| crystal | space group | case | functional | remark | surface energy γ [J/m2] |
|---|---|---|---|---|---|
| BeMnCaP2 | P-3m1 | (01-11) surface plane | DFT-r2SCAN | - | 0.8 |
| Pd4MnTe | I4/mmm | (001) surface plane | DFT-r2SCAN | - | 0.1 |
| Co4YSi | Cmmm | (110) surface plane | DFT-r2SCAN | - | 1.8 |
| V2SiO4 | Fd-3m | (311) surface | DFT-r2SCAN | may be polar | 1.8 |
| RaTl2GeTe4 | P2_1/c | (10-1) surface plane | DFT-r2SCAN | - | 0.1 |
| Be3RuCo2 | C2/m | (11-2) surface plane | DFT-r2SCAN | - | 2.5 |
| Mg2SiSe4 | I-4 | (112) surface plane | r2SCAN+rVV10 | - | 0.6 |
| Co4Mo3MgGe4 | P-43m | (221) surface plane, non-spin-polarized | r2SCAN+rVV10 | - | 2.6 |
| chromous sulfide | P6_3/mmc | (112) surface plane | DFT-r2SCAN | - | 0.6 |
| GaSc2Ba3LiAs2O5 | I-4m2 | (105) surface plane | DFT-r2SCAN | may be polar | 0.8 |
| Tc2Li2N3H | P6_3/mmc | (0001) surface plane | DFT-r2SCAN | - | 1.1 |
| K5RbSi6B18 | P-3m1 | (0001) surface plane | DFT-r2SCAN | - | 0.6 |
| LaCoC | P42/mmc | (102) surface, no spin | DFT-PBEsol | - | 1.2 |
| beryllium selenate | I-4 | (110) surface plane | DFT-r2SCAN | may be polar | 0.9 |
| TiSe5 | Cmcm | (010) surface plane | r2SCAN+rVV10 | - | 0.1 |
| NbYSrBaO6 | F-43m | (210) surface plane | DFT-r2SCAN | - | 1.2 |